| compound | symmetry | system | method | calculated lowest direct bandgap [eV] | strain energy E_s [meV atom⁻¹] | mean in-plane normal stress in the tension-positive convention [GPa] |
|---|---|---|---|---|---|---|
| Hf2TiS6 | P-3m1 | -1% biaxial strain in the (0001) plane | HSE06+D3 | 1.357 | 2.639 | -1.776 |